Calculated properties

Within r2SCAN with semicore states, an O atom (bonded to 2 Ga and 1 Zn at 1.83 to 1.98 Å) in non-crystalline In–Ga–Zn oxide with [In]:[Ga]:[Zn] = 1:2:1 (quenched structure 8, no defects) (remark: such values missed their lab check; a learned potential made the glass; the sign means little, as η is near 1) is found to have an oxygen-17 quadrupolar coupling C_Q of -5.44 MHz.

The band of the bend of CH bonded to two C and O (mixed with the umbrella of CH3 bonded to C; 2 modes per cell) at the reacting site before the step O-AlMe(OiPr)* + H2O → O-Al(OH)(OiPr)* + CH4 (earlier: AlMe2(OiPr) monomer binds at O-H and loses Me as CH4) on amorphous InGaZnO₄ with a surface OH density of 6.9 nm⁻² (in-plane cell area of 1.2 nm²) was studied in r2SCAN+rVV10 (remark: one small patch, and a learned potential made the glass), where its weight of the assigned motion in the band equals 63 %.

Within LAK on r2SCAN geometries, an O atom (bonded to 2 Ga and 1 Zn; 2.69 Å from the defect) at interstitial H (charge +1; as a hydroxyl; nearest metals Ga at 2.4 Å, Ga at 2.5 Å, Ga at 2.9 Å, Ga at 3.0 Å and Ga at 3.0 Å) in amorphous GaZnO_x (Ga/Zn = 5/1) (remark: such values missed their lab check; a learned potential made the glass) is found to have an oxygen-17 quadrupolar coupling C_Q of 4.99 MHz.

Within HSE06 on r2SCAN+rVV10 geometries, perovskite KTaO3 ((111) film at -2% biaxial strain, space group R-3m) (remark: not checked against measurements) is found to have a calculated energy band gap of 3.58 eV.

An O atom (bonded to 1 Ga and 2 Zn; 2.85 Å from the defect) at interstitial H (charge -1; as a hydroxyl; nearest metals Ga at 2.3 Å, Zn at 2.4 Å, Ga at 2.6 Å, Ga at 2.7 Å and Zn at 2.8 Å) in amorphous Ga-Zn oxide (Ga:Zn = 1:2) was studied in LAK on r2SCAN geometries (remark: such values missed their lab check; a learned potential made the glass; it may ionize in a larger cell; metals trap two of the electrons, and in HSE06 such forms are almost never as stable as charge +1), where its oxygen-17 quadrupolar coupling C_Q equals 4.12 MHz.

H-decorated B_Si near the (001) Si–Si₄O₅N₂ interface (depth in Si = 1.1 Å, relative to interface 1) was studied in HSE06 (remark: one site in one model), where its net spin magnetic moment in charge state +1 equals 1 μ_B and its maximum Hirshfeld spin moment on a single atom (Si), charge state +1 equals 0.52 μ_B.

Within optB86b-vdW on r2SCAN geometries, Hf_Nb in niobium trialuminide (No. 139) (chemical potentials bounded by the elemental phases or spontaneous vacancy formation, competing compounds not considered) (remark: not checked against measurements) is found to have a Hf impurity formation energy in the Nb-rich limit, referenced to bulk Hf of 0.27 eV and a Hf impurity formation energy in the Al-rich limit, referenced to bulk Hf of -1.41 eV.

Interstitial V at the perfect 60° dislocation in Si (Fd-3m) (Burgers vector 1/2⟨110⟩, line along ⟨110⟩, glide plane (111), core structure: glide set, with a 5/7 ring and its core atoms paired along the line, one defect per 15.4 Å of line) was studied in r²SCAN, where its nearest-neighbor distance of V in bulk, q = +1 equals 2.47 Å, its Löwdin partial charge of V in the bulk for the +1 charge state equals 0.61 e and its Hirshfeld magnetic moment of V in the bulk in charge state +1 equals 2.41 μ_B.

Within rev-vdW-DF2 on r2SCAN+rVV10 geometries, free-standing graphene with a four-atom hole (one C and its three neighbours) whose 6 rim atoms each carry one H (74-atom sheet supercell) is found to have a total m_spin of 2 μ_B.

Within r2SCAN on r2SCAN+rVV10 geometries, a C atom (in C6H17HfN2O; bonded to 2 H, N and C; 2.5 Å above the adsorbate-free surface's top heavy atom) of the adsorbed product of the step O-Hf(NEtMe)3* + H2O → O-Hf(NEtMe)2(OH)* + HNEtMe (earlier: Hf(NEtMe)4 binds at O-H and loses NEtMe as HNEtMe) on a-HfO₂ (6.7 OH/nm²) (coverage = 0.84/nm2) (remark: one small patch, and a learned potential made the glass; the product may have lower forms) is found to have a ground-state partial charge on C from Bader analysis of 0.35 e, an atoms-in-molecules (AIM) charge on C with the core vacancy present and its charge counted of -0.73 e and an extra electrons in the adsorbate's Bader volumes with the core hole relative to the ground state (overestimate of charge transfer) of 0.12.

Within RPBE//r2SCAN+rVV10, the etch step (*O)2SiF2 + F(g) → (*O)SiF3 + *O• (F• breaking the Si-O back bond, from the Si side) on amorphous SiO2 with 4.1 F per nm² (at a site where one Si atom starts bonded to F at 1.56, F at 1.58, O at 1.60, O at 1.61 Å, 1.45 nm² cell) (remark: not checked against measurements; one patch of a glass that a learned potential made; one site of one small amorphous model; the surface is metastable, as it has a lower form) is found to have a binding energy of the reactant on the surface before reaction (negative if bound) of -0.18 eV, an energy change from the separated reactants to the product of -0.48 eV and an energy change of reaction from isolated reactants to product, best site found of -1.18 eV.

A Ga atom (bonded to 5 O; to 4 O without the defect; 2.68 Å from the defect) at an O vacancy (charge +2; the missing O was bonded to 1 Ga and 2 Zn; nearest metals Zn at 1.9 Å, Ga at 2.4 Å, Zn at 2.4 Å, Ga at 2.7 Å and Zn at 2.8 Å) in amorphous Ga-Zn oxide (Ga:Zn = 1:1) was studied in HSE06 on r2SCAN geometries (remark: such values missed their lab check; a learned potential made the glass), where its gallium-71 quadrupolar coupling C_Q equals -14.3 MHz.